formula	case	method	remark	aluminum-chlorine distance in the activated complex (bond being broken) [Å]	abs(ν_imag) at the TS, rigid slab [cm-1]	total net Bader charge of the adsorbed species in the TS geometry [e]	zero-point energy contribution to the forward activation barrier [eV]
Al(CH3)2Cl(ads) → Al(CH3)2(ads) + Cl(ads) on Al-terminated Al3Ti(110) at an Cl precoverage of 10.0 nm⁻²	periodic surface cell of 1.4 square nanometres	rev-vdW-DF2	the surface itself rearranges; counts from the reactant's rearranged layer; may include a further rebuilding of the surface	2.86	75	-0.96	-0.01